Calculated properties

TiNi₂Si₂ (I4/mmm), neutral interstitial C atom (Cᵢ), pure-element reservoirs, 25-atom supercell | BEEF-vdW (remark: doubtful: it includes the strain energy of another functional's geometry) | formation energy: 2.01 eV
ScIn₃Al₄N₈ (C2), neutral Sc-on-In antisite defect (Sc_{In}) (site 2 of 2), pure-element reservoirs, 32-atom supercell | r2SCAN+D3(BJ)-ATM (remark: doubtful: it includes the strain energy of another functional's geometry) | formation energy: -3.36 eV
Ti2Mo8Ge3Si3 (P1), neutral Ti-on-Ge antisite (next to 2 Ge and 8 Mo), 32-atom cell, from the pure elements | PBEsol (remark: doubtful: it relaxed to a cell whose proportions differ from the given one's by over 8%) | formation energy: 0.92 eV
ordered In₀.₈₇₅Ga₀.₁₂₅Se (P3m1), neutral Ga self-interstitial (Gaᵢ), pure-element reservoirs, 48-atom supercell | SevenNet-l3i5+D3(BJ) (machine-learned potential) | formation energy: 0.54 eV
BaLaNiBiO₆ (Cm), neutral vacant O site (Vac_{O}) (site 2 of 4), pure-element reservoirs, 30-atom supercell | r2SCAN+rVV10 (remark: doubtful: it includes the strain energy of another functional's geometry) | formation energy: 1.60 eV
Ba3ZrTa2O9 (P4/mmm), neutral Ba vacancy (site 1 of 2), 30-atom cell, from the pure elements | HSE06 (remark: doubtful: it includes the strain energy of another functional's geometry) | formation energy: 1.63 eV
Sr3NiPtO6 (R-3c), neutral Pt interstitial, 44-atom cell, from the pure elements | HSE06 (remark: doubtful: it includes the strain energy of another functional's geometry) | formation energy: 3.42 eV
Pd₃NiSn₆ (P2₁/c), neutral vacant Sn site (Vac_{Sn}) (next to 1 Ni, 4 Pd and 4 Sn), pure-element reservoirs, 40-atom supercell | r²SCAN | formation energy: 1.13 eV
La4SbP2Se (P2/m), neutral P interstitial, 32-atom cell, from the pure elements | SOGGA (remark: doubtful: it includes the strain energy of another functional's geometry) | formation energy: 0.86 eV
SnSSe (P3m1), neutral Se-on-S antisite defect (Se_{S}) (site 3 of 4), pure-element reservoirs, 36-atom supercell | PET-MAD-S 1.6+D3(BJ) (machine-learned potential) | formation energy: 0.21 eV
Ta₃Nb₂TiC₆ (P1), neutral Ti-on-Nb antisite defect (Ti_{Nb}) (site 1 of 2), pure-element reservoirs, 24-atom supercell | HSE06 (remark: doubtful: it includes the strain energy of another functional's geometry) | formation energy: -0.78 eV
La₃Pt₂Pd₂Ge₄ (Immm), neutral vacant La site (Vac_{La}) (14-fold site), pure-element reservoirs, 33-atom supercell | SevenNet-0 (machine-learned potential) | formation energy: 3.61 eV
Sc₂MnPt₉ (P4/mmm), neutral interstitial O atom (Oᵢ), pure-element reservoirs, 24-atom supercell | r²SCAN (remark: doubtful: it includes the strain energy of another functional's geometry) | formation energy: 1.13 eV
TaCu₃ (P4/mmm), neutral vacant Cu site (Vac_{Cu}) (8-fold site), 32-atom supercell, Cu-rich conditions | rMS-RPBEl (remark: doubtful: it includes the strain energy of another functional's geometry) | formation energy: 1.03 eV
SrCuBiSe₃ (P1̄), neutral interstitial Xe atom (Xeᵢ), pure-element reservoirs, 36-atom supercell | r²SCAN | formation energy: 2.14 eV
Sc4Pt2AgCu (R-3m), neutral Ag-on-Cu antisite, 32-atom cell, from the pure elements | r²SCAN | formation energy: 0.12 eV
AlB₃P₂As₂ (P3m1), neutral vacant As site (Vac_{As}) (3-fold site), pure-element reservoirs, 32-atom supercell | r²SCAN | formation energy: 2.72 eV
Sc3TiFe8 (R3m), neutral Fe vacancy (site 4 of 4), 36-atom cell, from the pure elements | SOGGA (remark: doubtful: it includes the strain energy of another functional's geometry) | formation energy: 3.06 eV
Pb2CdSeTe2 (P-3m1), neutral Cd-on-Pb antisite, 24-atom cell, from the pure elements | MS-B86bl (remark: doubtful: it includes the strain energy of another functional's geometry) | formation energy: 0.29 eV
BaZrIr (P4/nmm), neutral Ir-on-Zr antisite defect (Ir_{Zr}), pure-element reservoirs, 24-atom supercell | r²SCAN | formation energy: 1.37 eV
Ti4Si3Ge (P2/m), neutral Ge vacancy, 32-atom cell, from the pure elements | HSE06 (remark: doubtful: it includes the strain energy of another functional's geometry) | formation energy: 2.15 eV
MgSn₄ZnO₆, neutral vacant Sn site (Vac_{Sn}) (site 1 of 4) in a sheet, pure-element reservoirs, 36-atom supercell | r2SCAN+D3(BJ) | formation energy: 2.93 eV
ordered ZnSe₀.₇₅Te₀.₂₅ (I4̄2m), neutral Zn-on-Te antisite defect (Zn_{Te}), pure-element reservoirs, 32-atom supercell | PBEsol (remark: doubtful) | formation energy: 3.63 eV
WPd₁₂In₃ (P4/mmm), neutral vacant Pd site (Vac_{Pd}) (site 5 of 5), pure-element reservoirs, 32-atom supercell | optB86b-vdW (remark: doubtful: it includes the strain energy of another functional's geometry) | formation energy: 1.26 eV